Within r²SCAN+rVV10, vacancy-ordered double perovskite thallium hexachlorozirconate [Fm-3m] is found to have an E_form of -1.82 eV per atom. SrSnSb2 [P4/mmm] was studied in r²SCAN+rVV10, where its E_form equals -0.47 eV per atom. HfAs2Se2 [P-3m1] was studied in r²SCAN+D4, where its E_form equals -0.92 eV per atom. Within DFT (r2SCAN), CsTlI2O6 [R3m] is found to have an E_form of -0.79 eV per atom. VCu2KS4 [Ama2] was studied in r²SCAN+rVV10, where its E_form equals -0.95 eV per atom. Within r²SCAN+D4, uranyl dibromide [I4/mmm] is found to have an E_form of -2.33 eV per atom. Experimentally, UO2Br2 (phase not stated) has a formation enthalpy of -1132.6 kJ/mol (298 K). Within r²SCAN+rVV10, PtNiBa2O6 [P-3m1] is found to have an E_form of -1.89 eV per atom. BiHF6 [P2_1] was studied in r²SCAN+rVV10, where its E_form equals -1.90 eV per atom. Within DFT (r2SCAN), Mo2WTe2O15 [R3c] is found to have an E_form of -1.61 eV per atom. Within DFT (r2SCAN), Zr3As [Pnma] is found to have an E_form of -0.80 eV per atom. Ni3Ta2 [P4/nmm] was studied in r²SCAN+rVV10, where its E_form equals -0.29 eV per atom. CuPtLi [Cmmm] was studied in DFT (PBE), where its E_form equals -0.34 eV per atom. Ba2As [I4/mmm] was studied in r²SCAN+rVV10, where its E_form equals -1.08 eV per atom. Within DFT (r2SCAN), Rb2PdO2 [I4/mmm] is found to have an E_form of -1.00 eV per atom. InGaCl4 [Pnna] was studied in r²SCAN+rVV10, where its E_form equals -1.31 eV per atom. AgCs2ClF8 [Immm] was studied in DFT (r2SCAN), where its E_form equals -1.74 eV per atom.